Within PBEsol, Cs2AlGaS4 (cesium aluminum gallium sulfide) (C2) is found to have a hole mass (harmonic mean over directions) of 1.939 m_e. LaRu2Ge2 (lanthanum ruthenium germanide) (I4/mmm) was studied in PBEsol, where its density of states within about 0.2 eV of the Fermi level equals 0.461 states/eV per atom. Y3AlN4 (yttrium aluminum nitride) (Cmmm) was studied in PBEsol, where its elastic Debye temperature equals 606.2 K. LaRh2As2 (lanthanum rhodium arsenide) (P4/nmm) was studied in r2SCAN, where its volume equals 19 Å³/atom. CoNi2Si (cobalt nickel silicide) (Fm-3m) was studied in r2SCAN, where its magnetic moment equals 0.5 μB/atom. Within HSE06@PBE, SnGeSi2O8 (P3) (+2.4% (0001) biaxial strain, out-of-plane dimension fixed) is found to have a computed smallest direct gap of 5.345 eV. ordered Al0.5Ga0.5As (P4/mmm) was studied in SevenNet-l3i5 (machine-learned potential), where its formation energy equals -0.2 eV/atom. Within r2SCAN, Al3NPAs (P3m1) (remark: without LO-TO splitting) is found to have a highest zone-center phonon of 694 cm-1.